First-principles data

When anosovite-type tantalum(V) nitride is calculated with r2SCAN, the root mean square displacement (RMSD) of nitrogen atoms along a single axis at 0 K is 5.2 pm, the root mean square displacement (RMSD) of nitrogen atoms along a single axis at 300 K is 6.9 pm, the root mean square displacement (RMSD) of tantalum atoms along a single axis at 0 K is 2.7 pm and the root mean square displacement (RMSD) of tantalum atoms along a single axis at 300 K is 5.4 pm.
We ran r2SCAN on monoclinic ZrO2 [P21/c] and found that its root mean square displacement (RMSD) of oxygen atoms along a single axis at 0 K is 5.4 pm, its root mean square displacement (RMSD) of oxygen atoms along a single axis at 300 K is 7.5 pm, its root mean square displacement (RMSD) of zirconium atoms along a single axis at 0 K is 3.2 pm and its root mean square displacement (RMSD) of zirconium atoms along a single axis at 300 K is 5.6 pm.
We ran r2SCAN on BaSi(PO4)2 [C2/m] and found that its root mean square displacement (RMSD) of oxygen atoms along a single axis at 0 K is 5.5 pm, its root mean square displacement (RMSD) of oxygen atoms along a single axis at 300 K is 8.6 pm, its root mean square displacement (RMSD) of silicon atoms along a single axis at 0 K is 4.0 pm, its root mean square displacement (RMSD) of silicon atoms along a single axis at 300 K is 6.3 pm, its root mean square displacement (RMSD) of phosphorus atoms along a single axis at 0 K is 3.8 pm and its root mean square displacement (RMSD) of phosphorus atoms along a single axis at 300 K is 6.1 pm.
We ran r2SCAN on YOF [P21/c] and found that its root mean square displacement (RMSD) of oxygen atoms along a single axis at 0 K is 5.3 pm, its root mean square displacement (RMSD) of oxygen atoms along a single axis at 300 K is 7.7 pm, its root mean square displacement (RMSD) of fluorine atoms along a single axis at 0 K is 6.7 pm, its root mean square displacement (RMSD) of fluorine atoms along a single axis at 300 K is 12.0 pm, its root mean square displacement (RMSD) of yttrium atoms along a single axis at 0 K is 3.4 pm and its root mean square displacement (RMSD) of yttrium atoms along a single axis at 300 K is 6.6 pm.